Calculated properties

reaction Mo((CH3)3CN)2Cl2* → Mo((CH3)3CN)Cl2* + (CH3)3CN* on Mo(110) precovered with 11.4 Si per nm², lateral cell area: 1.75 nm² by optB88-vdW//rev-vdW-DF2 (remark: the same calculation in rev-vdW-DF2 missed its lab check on clean surfaces' barriers; the surface itself rearranges; an adsorbed state may be short-lived; the barrier may be too high, as the path starts above the reactants' lowest state) => activation barrier from the adsorbed reactant 0.92 eV
N2H4 adsorbed on the (0001) surface of ruthenium precovered with 1.3 dmpd per nm², 1.59 nm² cell, dmpd: 2,4-dimethylpentadienyl by r²SCAN+rVV10//rev-vdW-DF2 (remark: the same calculation in rev-vdW-DF2 missed its lab check on clean surfaces; the clean surface's cell may differ in width) => change in adsorption energy from the clean surface (positive if weaker) 0.35 eV
[Ge(C2O4)2(H2O)2] = [Ge(C2O4)2(OH)(H2O)]⁻ + H⁺ in aqueous solution, ligand, in any protonation state: oxalate by ωB97M-V/SMD//B3LYP-D4 with 12 explicit outer waters (remark: this method missed its lab check; the method's mean absolute error on like measurements is 1.6 log units) => pKa at 25 °C 2.1, standard Gibbs energy of reaction at 25 °C 12.2 kJ/mol
fluorinated monoclinic ZrO2(-111), with 18.0 F per nm², reaction Zr(NMe2)* + F* + HNMe2(g) → Zr(NMe2)2* + HF(g) at a top Zr atom (originally bonded to 6 F; already out on the surface, 6.4 Å from its lattice site), in a rebuilt form of the surface, 1.33 nm² cell by RPBE//r²SCAN+rVV10 (remark: not checked against measurements; includes a rearrangement of the surface; the surface has many rebuilt forms, and lower ones may exist; the surface is metastable, as it has a lower form) => reaction energy of the ligand's uptake 1.37 eV
dimerized Si(100) (2×1) with a monolayer of Cl, one on each dimer atom, surface Cl atom (bonded to Hf of the adsorbate; 2.5 Å above the adsorbate-free surface's top heavy atom) beside reacted Hf(MeCp)2Me(OMe) (split into C13H17ClHfO (with Cl from the slab, with no bond to the surface) and CH3 (on Si)), surface coverage 0.42 nm⁻² by HSE06 ΔSCF on r²SCAN+rVV10 geometries (remark: its lab check passed, but had no case like this; other products may be lower) => core-level Cl 2p3/2 binding energy (from the vacuum level of the adsorbate-free surface, calibrated to one measured line) 203.13 eV
aqueous cleavage of the Si-Si bond of Si(NH2)3-SiH3 (a cluster model of silicon-rich nitride) by HF2⁻, 3 added explicit waters, c(etchant) = 1 mol/L, along the associative path by ωB97M-V/C-PCM//B3LYP-D4 (remark: this method missed its lab check) => Gibbs energy of the reactant complex relative to the separated reactants (25 °C) 40.3 kJ/mol, Gibbs energy of the first transition state relative to the separated reactants (Si-F forms, 25 °C) 49.6 kJ/mol, Gibbs energy of the first intermediate relative to the separated reactants (adduct, 25 °C) -9.8 kJ/mol, Gibbs energy of the second transition state relative to the separated reactants (Si-F forms, 25 °C) 54.2 kJ/mol, Gibbs energy of the second intermediate relative to the separated reactants (adduct, 25 °C) 16.6 kJ/mol, Gibbs energy of the third transition state relative to the separated reactants (Si-Si breaks, 25 °C) 33.9 kJ/mol
Mg+W co-substituted rocksalt AlN (cation-site fractions: 6.25% Mg, 2.08% W), no applied stress, one SQS realization with cell contents Al44Mg3WN48 by r²SCAN+rVV10 => volume per cation site 16.73 Å³
α-AlF3(01-12) with one extra AlF3 formula unit, ligand transfer F* + Al(CH3)3 → CH3* + AlF(CH3)2, which hands CH3 to the added Al atom (originally bonded to 5 F; already with 2 CH3 in place of as many F), A = 1.92 nm² per surface cell by RPBE//r²SCAN+rVV10 (remark: r2SCAN+rVV10 missed its lab check on barriers; a lower path may exist; other bonds change too; the saddle may be that of another motion) => activation barrier (from the adsorbed state) 1.73 eV, transition-state energy (relative to the separated reactants) 1.13 eV, reverse barrier (from the adsorbed products) 1.10 eV
post-reaction complex for the gas-phase ligand metathesis TaH3I2 + AlH3 → TaH4I + AlH2I, singlet state by PW6B95-D3(BJ)//ωB97X-D3(BJ) (remark: not checked against measurements) => enthalpy at 298 K relative to the separated reactants -163.5 kJ/mol
3C-carborundum, substitutional Mg impurity at the Si site (Mg_Si), 3C polytype, charge -1, spin 1/2, about C3v symmetry, nucleus: C with 3 Si at 1.86 Å and 1 Mg at 2.20 Å, with the most spin by DFT-HSE06 => isotropic ¹³C hyperfine coupling a 50.7 MHz, axial ¹³C hyperfine coupling b (A∥ = a + 2b) 53.1 MHz, net spin on the atom (in its Voronoi cell) 0.564 electrons, net s spin on the atom (in its PAW sphere) 0.017 electrons, net p spin on the atom (in its PAW sphere) 0.299 electrons
hydroxylated monoclinic HfO2(001), with 7.6 bridging OH per nm², reaction O-H* + O-Si(SiCl3)Cl2* → (O)2Si(SiCl3)Cl* + HCl (later ligand exchange; following O-H* + Si2Cl6 → O-Si(SiCl3)Cl2* + HCl; the grafted Si is bonded to two O and one OH of the surface; SiCl3 = trichlorosilyl), 1.06 nm² cell by r²SCAN+rVV10 => change in the cell's outward dipole (after the step, with any gaseous product gone, from the surface before the step) 0.27 e Å
isolated Co adatom on Re(0001) by DFT-PBEsol (remark: the same calculation in r2SCAN+rVV10 missed its lab check on barriers) => hopping diffusion barrier in the easiest direction 0.346 eV
clean (0001) surface of cobalt, Co atom (bonded to 7 C, and to 2 Co of the surface) of intact adsorbed CoCp(CO)2, surface coverage 1.19 nm⁻² by RPBE ΔSCF on r²SCAN+rVV10 geometries (remark: not checked against measurements; less sure for a transition metal in a compound) => core-level Co 2p3/2 binding-energy shift (relative to Co bonded to 7 C in gaseous CoCp(CO)2, after adding the adsorbate-free surface's work function) -2.44 eV
reaction in which HF cleaves the B–O bond of the borosilicate glass model fragment B(OH)2-OSi(OH)3 in an aqueous medium, 1 further explicit water, etchant at 1 mol/L, associative path by ωB97M-V/C-PCM//B3LYP-D4 (remark: this method missed its lab check) => Gibbs energy of the third intermediate relative to the separated reactants (adduct, 25 °C) 41.8 kJ/mol, Gibbs energy of the product complex relative to the separated reactants (25 °C) 12.7 kJ/mol
short-circuited Pt(111)/Hf0.5Zr0.5O2(111)/Pt(111) capacitor with the film in the ferroelectric Pca2_1 phase, 6 cation planes thick, ordered alloy, fcc Pt strained to fit the film, abrupt single-domain model, polarization counted from cubic fluorite, with 1/2 O added and 1/2 H added for each outermost cation at its top interface by r²SCAN+rVV10 (remark: not checked against measurements; an electrode reconstructed; such voltages were far off in lab checks, mostly with the wrong sign) => built-in voltage (top electron barrier minus bottom, at zero displacement field) 0.44 V
protolytic elimination of CH4 from Al(CH3)F2 + HF to form AlF3 in the gas phase by r²SCAN-D4//ωB97X-D3(BJ) (remark: the same calculation in ωB97M-V missed its lab check on activation energies) => activation enthalpy at 298 K (from separated reactants, singlet path) -40.8 kJ/mol